a-Al2O3 with OH coverage of 7.2 nm⁻², surface Al atom (bonded to 4 O, and to F of the adsorbate; 1.4 Å below the adsorbate-free surface's top heavy atom) beside reacted MoF6 (split into F5MoO (with O from the slab, with no bond to the surface) and F (on Al)), θ = 0.90 nm⁻² | HSE06 ΔSCF on r2SCAN+rVV10 geometries (remark: its lab check passed, but had no case like this; one small patch, and a learned potential made the glass; the surface is metastable, as it has a lower form; includes a rearrangement of the slab; its calibration, in a metal, may not carry over; other products may be lower) | Al 2p3/2 core ionization energy (relative to the vacuum level of the surface with no adsorbate, calibrated using one experimental peak) 79.56 eV
the aqueous cleavage of the Ga-As bond of Ga(OH)2(H2O)-AsH2 (a cluster model of GaAs) by OH⁻, no further explicit waters, etchant at 1 mol/L, hydrolysis | LC-ωPBE-D3(BJ)/SMD//B3LYP-D4 (remark: this method missed its lab check; includes the metal's uptake of water; the metal may hold too few waters; with so few waters the separated reactants lie too high, so the etchant seems too reactive) | Gibbs energy change ΔG for forming the prereaction complex from the separated reactants at 25 °C -88.0 kJ mol⁻¹ | G(TS1) − G(separated reactants) for Ga-O formation and Ga-As cleavage at 25 °C 5.6 kJ mol⁻¹ | Gibbs energy of the intermediate relative to the separated reactants (with the bond broken and no new group other than water on the metal, 25 °C) -16.9 kJ/mol | Gibbs energy ΔG of the post-reactive complex relative to the reactants at infinite separation (25 °C) -92.4 kJ mol⁻¹
fcc Au Σ3 (771)/(113) [1-10] asymmetric tilt grain boundary | r2SCAN meta-GGA (remark: not checked against measurements) | ideal work of separation 1.86 J/m2
amorphous In-Zn oxide (In:Zn = 2:1), In atom (bonded to 6 O; 2.87 Å from the defect) at an O vacancy holding one H (charge -1; as H on metal; the missing O was bonded to 3 In; nearest metals In at 1.5 Å, In at 2.1 Å, In at 2.4 Å, Zn at 2.4 Å and In at 3.6 Å) | r2SCAN meta-GGA (remark: such values missed their lab check, which had only other elements; a learned potential made the glass; it may ionize in a larger cell; metals trap two of the electrons, and in HSE06 such forms are almost never as stable as charge +1; includes a lasting rearrangement of the glass) | ¹¹⁵In quadrupole coupling C_Q (eQV_zz/h) -147 MHz | asymmetry parameter of the nuclear quadrupole interaction 0.68
tricarbonyl(1,3-cyclohexadiene)ruthenium adsorbed on 4H-SiC(0001), with one OH on each top Si atom, 1.02 intact molecules per nm² | HSE06-D3//r2SCAN+rVV10 (remark: not checked against measurements; an idealized termination) | E_ads (negative for stable adsorption) -0.62 eV
gaseous Sn(NCO)4, name: tetrakis(isocyanato)tin | binary-encounter-Bethe (BEB) theory on Hartree-Fock orbitals with an ωB97M-V threshold (remark: not checked against measurements) | 100 eV total electron ionisation (EI) cross-section 17.6 Å² | 200 eV total electron ionisation (EI) cross-section 15.2 Å² | 500 eV total electron ionisation (EI) cross-section 9.49 Å² | 1000 eV total electron ionisation (EI) cross-section 5.90 Å²
C5H5N(aq), singlet; ligand, in any protonation state: pyridine | B3LYP-D4/C-PCM with no outer waters | zero-point vibrational energy 232.2 kJ mol⁻¹
amorphous TiO2 with 4.1 OH per nm², reaction [C4H9S]* + Ti(NMe2)4 → NMe2* + [C4H9S]Ti(NMe2)3 (Ti(NMe2)4 = tetrakis(dimethylamido)titanium) at a full inhibitor layer of butanethiol (bound by BuSH + OH* → C4H9S* + H2O; 2.7 per nm²), 1.46 nm² cell, gas at 10 Pa | transition-state theory on r2SCAN+rVV10 (remark: not checked against measurements; in the adsorbed product the ligand only bridges to the surface; no saddle was found; one patch of a glass that a learned potential made; the products lie above the transition state; with estimated vibrations) | base-10 logarithm of the per-site net rate in s⁻¹ at 150 °C, assuming no competing reactions 1.1 | base-10 logarithm of the per-site net rate in s⁻¹ at 250 °C, assuming no competing reactions 1.6 | base-10 logarithm of the per-site net rate in s⁻¹ at 350 °C, assuming no competing reactions 1.9
Re on S's site in free-standing monolayer 2H-MoS2 | dielectric-dependent range-separated hybrid r2SCAN (remark: a charge is only barely stable; such values missed their lab check) | (0/−1) CTL above the VBM 2.71 eV | (0/−1) CTL below the CBM 0.04 eV | Fermi-level position of the 0/-1 charge-state transition, with the vacuum level as zero -3.95 eV
gaseous Mo(PMe3)2⁻, sextet, anion of: bis(trimethylphosphine)molybdenum | ωB97X-D3(BJ) (remark: a ground state's spin is unsure; more diffuse functions might bind the anion more; the ion is at best metastable) | Mo Hirshfeld charge -0.56 e | Hirshfeld charge on each trimethylphosphine ligand -0.22 e | Hirshfeld atomic spin population of molybdenum 4.31 | Hirshfeld spin population on each trimethylphosphine ligand 0.35
conversion of adsorbed MoOCl4 and adsorbed SiCl3 into adsorbed MoOCl3 and adsorbed SiCl4 on Si-terminated tetragonal MoSi2(112) | rev-vdW-DF2 (remark: a lower path, on which other bonds change too, may exist; a much lower path may exist; further bonds break past the saddle) | length of the breaking Mo-Cl bond in the transition state 3.54 Å | Cl–Si distance in the transition state, forming bond 2.68 Å | magnitude of the imaginary frequency at the transition state in the rigid-slab approximation 63 cm^-1 | net Bader charge of the adsorbate at the transition state -1.90 e | E_ZPE(TS) − E_ZPE(IS) -0.04 eV
wurtzite Al0.75Sc0.25N with La on 8.33% of the cation sites, (0001) film at +3% biaxial strain, one quasi-random Al32Sc12La4N48 cell | DFT-LDA (remark: not checked against measurements) | lattice constant a 3.370 Å | c-axis lattice parameter 4.836 Å
zinc-blende GaP, Zn_Ga, 1E20 defects/cc, defect charge -1, free-carrier scattering off | r2SCAN + T-matrix and Boltzmann transport (remark: this method missed its lab check on dopants that give free carriers) | lattice thermal conductivity at 300 K with defect scattering from the mass difference only 103 W/m·K
a 6-atom W cluster on bare β-Si3N4(0001), lowest heaped or upright form | r2SCAN+rVV10 (remark: the surface is metastable, as it has a lower form) | r_min(W-W) within the cluster 2.35 Å | minimum distance to surface N atoms 1.93 Å | cluster charge by Bader (QTAIM) partitioning 3.65 e | net spin magnetisation of the cluster by Hirshfeld partitioning 0.1 μ_B | adhesion energy relative to the free cluster frozen in its supported geometry (positive = bound) 23.66 eV
pristine Cu(111), reaction Hf(NEtMe)4 → C12H31HfN4* + H* (by C-H scission; Hf(NEtMe)4 = tetrakis(ethylmethylamido)hafnium) at a full inhibitor layer of acetic acid (bound by AcOH → C2H3O2* + ½ H2; 6.7 per nm²), less one molecule per cell,, surface cell area 1.48 nm² | r2SCAN+rVV10 (remark: not checked against measurements; a product has no bond to the surface, and might desorb; the inhibitors move aside, over an unknown barrier) | adsorbed-product state energy with respect to the isolated reactants -0.01 eV
gaseous GeCl(OH)⁺, doublet, cation of: chloro(hydroxo)germanium | ωB97X-D3(BJ) | germanium–chlorine distance 2.065 Å | germanium–oxygen distance 1.716 Å | ∠Cl–Ge–O 115 °
the reaction Ru(hfac)* → Ru* + hfac* on Ru(0001), hfac: hexafluoroacetylacetonate | rev-vdW-DF2 (remark: this method puts whole depositions too far uphill) | energy change of the surface reaction, each species adsorbed on its own -0.15 eV
oxygen vacancy (V_O) in a-InGaZnO4, Fermi level at the conduction band minimum (CBM), statistics over 64 possible electron trap sites | HSE06 (relaxed in HSE06) (remark: a learned potential made the glass; not checked against measurements) | sites stable in the +2 charge state, as a share of all sites 61 % | sites stable in the 0 charge state, as a share of all sites 39 %
single W adatom on Ta(110) with 0.25 ML Sn substituted into the top layer | r2SCAN+rVV10 (remark: the added element's arrangement is assumed) | shortest distance to an Ta atom at the transition state of the lowest-barrier hop 2.36 Å | h_TS of the easiest hop (zero at the clean surface's outermost atom) 1.56 Å | q_Bader at the saddle point of the easiest hop -0.35 e | magnitude of the adatom's Hirshfeld magnetic moment (spin only) at the easiest hop's transition state 1.73 μ_B
isolated neutral K–Pb diatomic system, zero of energy at infinitely separated atoms, lowest electronic state obtained | scalar-relativistic MP2 (remark: not checked against measurements; lacks spin-orbit coupling, which matters here) | interaction energy at a separation of 1.6 Å 21.38 eV | interaction energy at a separation of 1.8 Å 10.76 eV | interaction energy at a separation of 2 Å 5.446 eV | interaction energy at a separation of 2.2 Å 2.424 eV | interaction energy at a separation of 2.4 Å 0.623 eV | interaction energy at a separation of 2.6 Å -0.398 eV
gas-phase reaction Sn(SiH3)3⁻ → Sn(SiH3)2⁻ + SiH3 | ωB97M-V//ωB97X-D3(BJ) (remark: not checked against measurements) | energy of dissociation at 0 K 2.68 eV
H atom adsorbed on bare GaSb(110), θ = 0.63 nm⁻² | r2SCAN+rVV10 (remark: this method missed its lab check; a self-trapped state could be lower; the gap nearly closes, so it's sensitive to the cell and method) | E_ads (negative for stable adsorption) -1.85 eV | E_ad referenced to 0.5 H2 0.49 eV
reactant complex of the gas-phase reaction Mo(cyclo[CH2CHCHCHCHCHCH])(CO)2 + Si(OH)2(OSiH3)2 → MoH(cyclo[CH2CHCHCHCHCHCH])(OSi(OH)(OSiH3)2)(CO)2, singlet; second reactant: a molecular model of a geminal silanol; surface modeled: silica | PBE0-D3(BJ)//ωB97X-D3(BJ) (remark: not checked against measurements) | enthalpy relative to the separated reactants at 298 K -124.2 kJ mol⁻¹
a-InGaZnO (In:Ga:Zn = 1:3:6), O atom (bonded to 1 In, 1 Ga and 1 Zn at 1.87 to 2.12 Å), pristine structure from quench run 1 | r2SCAN with semicore states (remark: such values missed their lab check; a learned potential made the glass) | NQCC C_Q for ¹⁷O 4.53 MHz